First-principles data

Formula, Space group, System, Theory, Work function φ [eV]
GaTi3N2, P63/mmc, (10-12) surface, r²SCAN, 3.44
I4 O3 W2(001), #12, -, r²SCAN+D4, 4.81
Mn4 Si2 Zr1(211), #136, -, r²SCAN, 4.19
Th5SiS4, Immm, (103) surface, r²SCAN, 2.72
Co3 In1 Sn2(20-21), #191, -, r²SCAN+rVV10, 4.50
Br1 Mo3 S3(01-12), #148, -, r²SCAN, 4.99
SrAg2Si2, I4/mmm, (101) surface, r²SCAN, 2.43
hexagonal Mn5Si3(0001), #193, -, r²SCAN, 3.46
Co3 Y1(0001), #166, -, r²SCAN, 2.79
Al6 Fe5(001), #139, -, r²SCAN, 3.45
Hg1 Te4 Y5(310), #87, -, r²SCAN+rVV10, 3.28
Cu3 Li2(101), #2, -, r²SCAN, 2.90
TlTeSe2, P-1, (1-11) surface, r²SCAN+rVV10, 4.89
Ir2 Ru1(010), #71, -, r²SCAN, 4.83
Ge1 Zr1(100), #198, -, r²SCAN, 4.37
full-Heusler Co2FeSn(110), -, -, r²SCAN, 4.62
La1 Pd5(21-31), #191, -, PBEsol, 4.43
Co3Al2B2, Cmmm, (111) surface, r²SCAN, 4.93
Nb5Ge3C, P63/mcm, (10-10) surface, r²SCAN, 4.68
Co2 Ge2 Y1(103), #139, -, r²SCAN, 4.33
In2 Li1 Ru1(211), #225, -, PBEsol, 4.05
C3 Si1 Zr4(10-12), #194, -, r²SCAN, 3.40
Bi1 Nb3(211), #223, -, r²SCAN, 3.78
Hg1 Ho2 Pb3(130), #65, -, r²SCAN, 4.10
Ge8 Ni7 Pt1(20-1), #2, treated as non-magnetic, r²SCAN, 4.87
Bi2 Nd1 Pd1(113), #129, -, r²SCAN+rVV10, 4.01
Al1 Hf1(101), #123, -, r²SCAN, 4.21
C2 Nb2 Ti1(131), #15, -, r²SCAN, 3.93
SrMg5Sn2, Immm, (121) surface, r²SCAN, 3.73
AsTe3, R-3m, (10-14) surface, r²SCAN+rVV10, 4.65
B4 Y1 Zr1(10-12), #191, -, r²SCAN, 3.51
Cu4 Mn1 S4(001), #121, -, r²SCAN, 5.86